DFT results

| crystal | symmetry | case | theory | remark | result |
|---|---|---|---|---|---|
| (110) ZnF2 | - | reaction Zn(OCH3)* + F* → Zn vacancy + ZnF(OCH3)(g) at a top Zn atom (originally bonded to 5 F), 1.65 nm² cell | HSE06-D3(BJ)//r2SCAN+rVV10 | not checked against measurements | E_des(etch product) 3.91 eV |
| m-hafnia | - | point defect N_O, on the O site with 3 Hf neighbours at a mean 2.08 Å, net spin 1 μB at charge +4 and 0 μB at charge +3, in a metastable form at charge +4 | r²SCAN | it has rearranged away from the named sites; one charge is never the lowest (negative U); the host also self-traps holes; from an extrapolated curve; such barriers missed their lab check, and real ones can be far lower | ΔEb for h⁺ capture (Marcus), initial charge state +3 0.13 eV |
| methylated a-SiO2 (SiOCH model) with 2.8 Si-CH3 and 1.4 OH per nm² | - | reaction O-H* + Ru(acac)3 → O-Ru(acac)2* + Hacac (Ru(acac)3 = tris(acetylacetonato)ruthenium) at a full inhibitor layer of (dimethylamino)trimethylsilane (bound by SiMe3(NMe2) + H* → SiC3H9* + C2H7N; 0.7 per nm²), 1.45 nm² cell | r2SCAN+rVV10 | not checked against measurements; one patch of a glass that a learned potential made; the separated products may be too high; the slab may have a lower form | overall energy change of reaction from isolated reactants to isolated products 1.35 eV |
| amorphous oxide with a metal composition of In:Ga:Zn = 1:2:1 | - | Ga atom (bonded to 5 O; 2.92 Å from the defect) at interstitial H (charge -1; as H on metal; nearest metals Zn at 1.7 Å, Ga at 1.9 Å, Zn at 2.6 Å, Ga at 2.9 Å and In at 3.0 Å) | LAK on r2SCAN geometries | such values missed their lab check; a learned potential made the glass; usually not the lowest form at this charge; includes a lasting rearrangement of the glass | ⁷¹Ga quadrupolar coupling constant C_Q 15.3 MHz |
| cobalt aluminide (CoAl) | Pm-3m | freestanding 3.02 nm thick membrane with (111) surface orientation, made, 37 atomic layers, both faces Al-terminated, 300 K, current along [1-21] | GGA-PBEsol | not checked against measurements | width-normalized ballistic conductance 16.3 G₀/nm; ballistic electrical conductance divided by cross-section area 0.419 ×10¹⁵ S/m²; ballistic conductance per unit area relative to bulk 0.937; relative conductivity σ/σ_bulk (constant-τ approximation, same τ for both) 0.709 |
| GaF3(01-12) at its fivefold site | - | reaction Ga* + 3 F* + 3 Hhfac(g) → Ga vacancy + Ga(hfac)3(g) + 3 HF(g) at a top Ga atom (originally bonded to 5 F), 2.01 nm² cell | RPBE//r2SCAN+rVV10 | r2SCAN+rVV10 missed its lab check on which materials etch | overall reaction energy, normalised to the number of atoms removed 1.91 eV |
| the gas-phase dissociative ionization e⁻ + IrCp(CO)(NCMe) → IrCp(NCMe)⁺ + CO + 2 e⁻ | - | NCMe: acetonitrile | r2SCAN-D4//ωB97X-D3(BJ) | not checked against measurements | minimum energy thermochemically required for the reaction at 0 K 8.78 eV |
| bare germanium (001) wafer surface, 2×1 reconstructed | - | reaction GeH4(g) → GeH3* + H* (dissociative adsorption; GeH3 goes to the Ge atom and H to the Si atom) at the two atoms of one dimer (bare Ge and bare Si), 2.56 nm² cell | rev-vdW-DF2//r2SCAN+rVV10 | not checked against measurements | precursor-state adsorption energy before reaction (negative = bound) -0.34 eV; energy of the product relative to the separated reactants -1.63 eV |
| subsurface C (interstitial) at stepped Mo(321) | - | 1.8 C atoms/nm², most stable site up to 2.15 Å deep | rev-vdW-DF2 | - | z(C) − z(top atoms of clean surface) -2.56 Å; distance from the carbon atom to its nearest molybdenum neighbor 1.98 Å; Bader charge on C -1.36 e |
| gaseous Ti(NMe2)2⁺ | - | doublet, cation of: bis(dimethylamido)titanium | ωB97X-D3(BJ) | - | Hirshfeld charge of the titanium atom 0.80 e; net Hirshfeld charge of each dimethylamido group 0.10 e; spin population (Hirshfeld) of the titanium atom 1.02; Hirshfeld spin population of each N(CH₃)₂ group -0.01 |
| Si(110):Cl | - | reaction SiH3(g) + Cl* → SiH3Cl(g) (abstraction by a radical) at a surface Si atom, 1.25 nm² cell | RPBE//r2SCAN+rVV10 | not checked against measurements; includes the strain of a crowded layer | precursor-state adsorption energy before reaction (negative = bound) 0.08 eV; reaction energy after desorption of the gaseous product, relative to the separated reactants -1.50 eV; ΔE_rxn from the separated reactants to the adsorbed products, prior to desorption -1.27 eV; energy cost of desorbing the gaseous product from the surface -0.23 eV |
| NiSi2 | Fm-3m | slip by 1/2[1-10] on (111), between atomic planes 1.58 Å apart, under 2% tensile biaxial strain in the plane | PBEsol on r2SCAN geometries | not checked against measurements | γ_usf, relaxed parallel as well as perpendicular to the slip plane 874 mJ/m² |
| reaction Ir(MeCp)(chd)* + O* → Ir(chd)* + cyclo[C(CH3)(O)CHCHCHCH]* on Ir(211) | - | chd: 1,3-cyclohexadiene | rev-vdW-DF2 | the saddle is only one stage's, and another may be higher; a much lower path may exist; DFT didn't follow the whole path | Ir-C separation at the saddle point for the dissociating bond 2.08 Å; r(C···O) of the newly forming bond in the transition structure 2.03 Å; magnitude of the imaginary vibrational wavenumber at the saddle point, slab kept rigid 345 cm^-1; q_ads(TS), net Bader charge -0.28 e; zero-point energy contribution to the forward activation barrier 0.07 eV |
| HF + SiH2(OH)(SbH2) → SiH2F(OH) + SbH3 (in water) | - | undissociated molecules at 1 mol/L in pure water, no explicit solvent | ωB97M-V/C-PCM//B3LYP-D4 | checked against only a few measurements | ΔG at 25 °C -121.6 kJ mol⁻¹ |
| NF3/fluorinated α-Al2O3(0001) (15.3 bridging F nm⁻²) | - | coverage 0.73 per nm², intact | r2SCAN+rVV10 | - | Q_Bader(adsorbate), net 0.00 e; change in vacuum level on adsorption -0.07 eV |
| clean platinum (111) surface | - | reaction Ru(tmm)(CO)3 → Ru(tmm)(CO)2* + CO* (Ru(tmm)(CO)3 = tricarbonyl(trimethylenemethane)ruthenium) at a full inhibitor layer of aniline (bound by aniline → aniline*; 1.8 per nm²), 1.67 nm² cell, gas at 10 Pa | transition-state theory on r2SCAN+rVV10 | not checked against measurements; from a constrained structure, not a true saddle; the inhibitors move aside, over an unknown barrier; the top may be a constrained point on the way into the layer; with estimated vibrations | log10(ν / s⁻¹) of the reaction out of the adsorbed state at 250 °C 12.1; lg(k/s⁻¹) for the reaction starting from the adsorbed state, 250 °C 7.4 |
| low-density a-InGaZnO4 (ρ = 5.53 g/cm³) | - | Ga atom (bonded to 4 O at 1.84 to 1.87 Å), defect-free, quenched sample 2 | LAK on r2SCAN geometries | such values missed their lab check; a learned potential made the glass | ⁷¹Ga quadrupolar coupling constant C_Q -10.1 MHz |
| subsurface interstitial H under the Al-terminated Al3Ti(110) surface | - | 1.4 H atoms/nm², most stable site 2.15 to 4.3 Å deep | r2SCAN+rVV10 on rescaled rev-vdW-DF2 geometries | the same calculation in rev-vdW-DF2 missed its lab check on pure metals | hydrogen absorption energy E_abs referenced to gas-phase 1/2 H2 (negative values are exothermic) 0.08 eV; ΔE vs. H(ads) 0.25 eV |
| BaRh2Si2 | P21/c | r2SCAN structure, axes b < c < a | LAK + Boltzmann transport with a constant mean free path | not checked against measurements | orbital contribution to the transverse MR ratio (3-axis avg., B·λ = 100 T·nm) 2.1 %; orbital contribution to the transverse MR ratio (3-axis avg., B·λ = 1000 T·nm) 69 %; three-axis-averaged longitudinal orbital magnetoresistance at Bλ = 100 T·nm 1.0 %; three-axis-averaged longitudinal orbital magnetoresistance at Bλ = 1000 T·nm 21 % |
| Sr adatom on a free-standing graphene sheet with a C monovacancy edged by 3 N dopants, one on each rim site | - | where it lands | r2SCAN+rVV10 | - | Bader charge of Sr 1.56 e; Hirshfeld-partitioned spin magnetization on Sr 0.00 Bohr magnetons; total magnetic moment 0 Bohr magnetons; shortest Sr-N distance 2.32 Å |
| Ge(111) with a monolayer of Cl (one on each outermost Ge atom) | - | etch step (*Ge)3GeCl + H2O(g) → (*Ge)3Ge(OH) + HCl(g) (H2O replacing Cl), 1.25 nm² cell | transition-state theory on RPBE//r2SCAN+rVV10 | r2SCAN+rVV10 missed its lab check on barriers | log10 of the elementary-step rate per free surface site in s⁻¹ from the gas at p = 1 Torr and T = 25 °C -21.4; log10 of the elementary-step rate per free surface site in s⁻¹ from the gas at p = 1 Torr and T = 250 °C -11.6; log10 of the elementary-step rate per free surface site in s⁻¹ from the gas at p = 1 Torr and T = 600 °C -6.3 |
| PtAg3 | Pm-3m | r2SCAN structure | HSE06 + Boltzmann transport with a constant mean free path | the same calculation in r2SCAN missed its lab check | weak-field ordinary Hall coefficient at 295 K -0.470 ×10⁻¹⁰ m³/C |
| polar o-ZrO2 co-doped on the cation sublattice with Lu (6.25%) and Ta (6.25%) | - | stress-free, one quasi-random Zr28Lu2Ta2O64 cell, lowest unconstrained path found for polarization reversal in 32 formula units | HSE06 on r2SCAN+rVV10 geometries | not checked against measurements; its saddle is one of uniform reversal | ferroelectric switching energy barrier 34.8 meV per formula unit |
| bare Cu(111) substrate | - | ordered monolayer of the amine C8H19N (R-NH2 → RNH2*, R = octyl) | BEEF-vdW on rev-vdW-DF2 geometries | not checked against measurements; a small difference, which magnifies errors | ΔE_rxn per additional molecule for a coverage change from 3.64 to 4.55 nm⁻² (exothermic if negative) -1.3 eV |
| amorphous oxide with a metal composition of In:Ga:Zn = 3:1:2 | - | O atom (bonded to 1 In, 1 Ga and 2 Zn at 1.90 to 2.32 Å), defect-free, quenched sample 3 | r2SCAN with semicore states | such values missed their lab check; a learned potential made the glass | ¹⁷O QCC (C_Q) -2.27 MHz |
| polar o-HfO2 co-doped on the cation sublattice with Sc (6.25%) and Nb (6.25%) | - | stress-free, one quasi-random Hf28Sc2Nb2O64 cell, uniform polarization reversal with the polar and spacer layers swapping roles | r2SCAN+rVV10 | another path to the same state is lower | volume per cation site at the transition state 34.94 Å^3; computed VBM–CBM gap (at the transition state) 3.98 eV |
| La2Sn5 | Cmmm | r2SCAN structure, axes a < c < b | r2SCAN + Boltzmann transport with a constant relaxation time | this method missed its lab check on Hall coefficients for a constant mean free path; a component's sign depends on the scattering that is assumed; so anisotropic that a polycrystal's value can lie far from the mean | initial slope dρ_H/dB of the ordinary Hall resistivity for B ∥ a at 295 K (negative if electron-like) -0.118 ×10⁻¹⁰ m³/C; ordinary low-field Hall coefficient RH for B ∥ b at 295 K (negative for electrons) -1.58 ×10⁻¹⁰ m³/C; low-field ordinary RH (295 K, H ∥ c) 6.87 ×10⁻¹⁰ m³/C; 295 K ordinary Hall coeff. (low field, avg. over directions, − for electrons, + for holes) 1.72 ×10⁻¹⁰ m³/C |
| bond scission of adsorbed CH2CCHC that gives CHCCHC* and H* on rhodium (111) | - | - | optB88-vdW//rev-vdW-DF2 | not checked against measurements | reaction energy at infinite separation of the adsorbed species 0.12 eV |
| gaseous HfCp2(OH)2⁺ | - | doublet, cation of: bis(cyclopentadienyl)dihydroxohafnium | ωB97X-D3(BJ) | - | Hirshfeld charge of the hafnium atom 0.67 e; least positive Hirshfeld charge on one cyclopentadienyl ligand 0.20 e; most positive Hirshfeld charge on one cyclopentadienyl ligand 0.48 e; Hirshfeld charge on each OH ligand -0.17 e; spin population (Hirshfeld) of the hafnium atom 0.01; lowest Hirshfeld spin population on one cyclopentadienyl ligand 0.17 |
| clean β-Si3N4(10-10) surface | - | Cl atom (in Cl2Hf; bonded to Hf) of reacted HfCl4 (split into Cl2Hf (on N and Si) and 2 × Cl (on Si)), coverage 0.76 per nm² | r2SCAN ΔSCF on r2SCAN+rVV10 geometries | not checked against measurements; other products may be lower | Cl 2p3/2 XPS chemical shift referenced to the Cl atom bonded to Hf in the free HfCl4 molecule -1.03 eV; Cl 2p3/2 initial-state shift vs. Hf-bound Cl in HfCl4(g) 0.14 eV; Cl 2p3/2 BE shift due to final-state effects, referenced to Cl bound to Hf in HfCl4 vapor -1.17 eV |
| t-phase HfO2 (space group P42/nmc) with 6.25 cation% La and 6.25 cation% Ta | - | stress-free, one quasi-random Hf28La2Ta2O64 cell | r2SCAN+rVV10 | the tetragonal cell is distorted, and is tetragonal only on average | volume per cation 33.82 Å^3 |
| diamond (carbon) | - | point defect Cu_C, charge -1, spin 1, about C2v symmetry, nucleus: C with 4 C at 1.50 to 1.56 Å, 2.61 Å from the atom with the most spin, mean of 4 alike | r2SCAN on HSE06 geometries | in a test radical the isotropic part was over 25% off the all-electron value | ¹³C isotropic hyperfine parameter a_iso -7.58 MHz; dipolar ¹³C hyperfine coupling constant T (A∥ = a_iso + 2T) 0.72 MHz |